Computed values

## monoclinic YMoN3 (Cc, #9)
r²SCANh results
volume: 19.5 Å³/atom

## monoclinic BaGa2MoS6 (Pc, #7)
r2SCAN results
formation energy: -1.22 eV/atom

## beta-PtO2 (Pnnm, #58)
r2SCAN results
density: 11.73 g/cm³
cohesive energy: 4.41 eV/atom
lab value: PtO2 (P-3m1): density = 10.2 g/cm³

## Ca3Sc (P312)
r2SCAN results
volume: 38.2 Å³/atom

## chalcopyrite LiInS2(101) surface
r²SCAN+rVV10 results
surface energy: 0.70 J/m2

## triclinic Cu2Sn3SiN4 (P-1, #2)
r²SCAN+rVV10 results
volume: 18.1 Å³/atom

## La2Sn2O5 (P21/m)
r²SCAN+rVV10 results
formation energy: -2.75 eV/atom

## B2 CoGa(221) surface (Pm-3m, #221)
r2SCAN results
work function: 4.60 eV